Computed values

formula & case & theory & remark & total energy minus the combined energy of 0.875 CaTiO₃ and 0.125 BiScO₃, each in the perovskite structure [meV per formula unit] \\
\hline
perovskite CaTiO₃ with 1 Ca replaced by Bi and 1 Ti by Sc in a supercell of 8 formula units & single quasi-random supercell, zero stress & DFT-PBEsol & not checked against measurements; the perovskite cell's tilts and polarity may come from its cation order & 49.2 \\